{"compound": "NbP", "space_group": "P63/mmc", "system": "started as wurtzite", "method": "RPBE", "remark": "doubtful", "density of states within about 0.2 eV of the Fermi level [states/eV per atom]": 0.534, "mean Fermi velocity [10⁵ m/s]": 4.142}
{"compound": "In3P2As", "space_group": "C222", "system": "+0.5% uniaxial strain along [010]", "method": "DFT (PBE)", "lattice constant a [Å]": 6.024, "lattice constant b [Å]": 18.18, "lattice constant c [Å]": 6.027, "density [g/cm³]": 4.844, "mean distance to the nearest neighbour [Å]": 2.601, "shortest distance from In to its first shell of neighbours [Å]": 2.588}